* one Ir atom on free-standing monolayer h-BN with a 21.8° tilt boundary of pentagons and heptagons, with N-N bonds: rev-vdW-DF2 on r2SCAN+rVV10 geometries (remark: the same calculation in r2SCAN+rVV10 missed its lab check) depth of the deepest binding site below the free-atom energy (positive if bound) 2.62 eV, energy change from an adatom on the pristine sheet to the most stable site -1.63 eV
* Hf (single atom) / free-standing pristine 1L 1T-TiS<sub>2</sub>: rev-vdW-DF2 on r2SCAN+rVV10 geometries (remark: the same calculation in r2SCAN+rVV10 missed its lab check; a lower state that displaces an atom of the sheet isn't counted) depth of the deepest binding site below the free-atom energy (positive if bound) 6.78 eV
* one F atom on free-standing monolayer 1H-MoS2 with O in place of one S of the upper face: r2SCAN+rVV10 (remark: barely checked against measurements) E(host) + E(free atom) − E(host + atom) at the lowest-energy site 1.39 eV, energy relative to ½ F2 (at its deepest site) -0.54 eV
* single Zn atom on free-standing monolayer 1H-TaS<sub>2</sub> with one S of the top layer substituted by O: rev-vdW-DF2 (remark: the same calculation in r2SCAN+rVV10 missed its lab check) depth of the deepest binding site below the free-atom energy (positive if bound) 0.83 eV, penetration transition-state energy vs. free atom 2.37 eV, lowest-energy-site energy with respect to bulk zinc 0.27 eV, energy change on moving one Zn atom from the bulk to the transition state for crossing the sheet 3.48 eV, energy change from an adatom on the pristine sheet to the most stable site -0.04 eV, relative energy of the pass-through transition state (zero: adatom on pristine sheet) 3.16 eV
* Cu (#225), B_i–F_Cu defect pair, 108-site supercell: RPBE on rescaled r2SCAN geometries (remark: not checked against measurements; the lone B has another site of nearly the same energy; the interaction reaches far, so further shells and periodic images may matter) E<sub>b</sub> of the most stable configuration found (E<sub>b</sub> > 0 for attraction) 0.829 eV
* lone Pt atom on a substrate-free pristine 1H-MoS<sub>2</sub> single layer: RPBE on r2SCAN+rVV10 geometries (remark: the same calculation in r2SCAN+rVV10 missed its lab check) depth of the deepest binding site below the free-atom energy (positive if bound) 2.14 eV, penetration transition-state energy vs. free atom 2.96 eV
* In adatom on freestanding 1T-PtSe<sub>2</sub> (monolayer) with an isolated Pt vacancy: HSE06+rVV10 on r2SCAN+rVV10 geometries (remark: the same calculation in r2SCAN+rVV10 missed its lab check; a much deeper state that heals the lattice may be missing; a lower state that displaces an atom of the sheet isn't counted) depth of the deepest binding site below the free-atom energy (positive if bound) 2.99 eV, energy change from an adatom on the pristine sheet to the most stable site -1.28 eV
* isolated Cr atom on free-standing monolayer h-BN with a four-atom hole (one N and its 3 neighbours) passivated by one H on each of its 6 rim atoms: r2SCAN+rVV10 (remark: this method missed its lab check) depth of the deepest binding site below the free-atom energy (positive if bound) 0.31 eV, penetration transition-state energy vs. free atom 0.80 eV, lowest-energy-site energy with respect to bulk chromium 3.44 eV, energy change on moving one Cr atom from the bulk to the transition state for crossing the sheet 4.55 eV, energy change from an adatom on the pristine sheet to the most stable site -0.05 eV, relative energy of the pass-through transition state (zero: adatom on pristine sheet) 1.06 eV
* Rh (#225), pair of nitrogen and oxygen interstitials, 108-site supercell, 3.20 Å apart, sharing no host neighbours, N beside 4 Rh, O beside 4 Rh: PBEsol on rescaled r2SCAN geometries (remark: not checked against measurements) binding energy (positive for attraction) -0.013 eV
* Mn adatom on a free-standing 1H-NbS<sub>2</sub> monolayer with a V_S2 column vacancy (top and bottom S of the same column missing): rev-vdW-DF2 (remark: the same calculation in r2SCAN+rVV10 missed its lab check) depth of the deepest binding site below the free-atom energy (positive if bound) 3.56 eV, penetration transition-state energy vs. free atom -1.76 eV, lowest-energy-site energy with respect to bulk manganese 0.38 eV, energy change on moving one Mn atom from the bulk to the transition state for crossing the sheet 2.18 eV, energy change from an adatom on the pristine sheet to the most stable site 0.45 eV, relative energy of the pass-through transition state (zero: adatom on pristine sheet) 2.25 eV
* one W atom on free-standing monolayer 1T-PtSe2 with one Se vacancy in the upper face: rev-vdW-DF2 on r2SCAN+rVV10 geometries (remark: the same calculation in r2SCAN+rVV10 missed its lab check; a lower state that displaces an atom of the sheet isn't counted) depth of the deepest binding site below the free-atom energy (positive if bound) 6.23 eV
* Sn adatom on free-standing single-layer 1H-MoS<sub>2</sub> containing three empty S columns about one ring: RPBE on r2SCAN+rVV10 geometries (remark: the same calculation in r2SCAN+rVV10 missed its lab check) depth of the deepest binding site below the free-atom energy (positive if bound) 3.96 eV, penetration transition-state energy vs. free atom -1.19 eV, energy change from an adatom on the pristine sheet to the most stable site -3.33 eV, relative energy of the pass-through transition state (zero: adatom on pristine sheet) -0.55 eV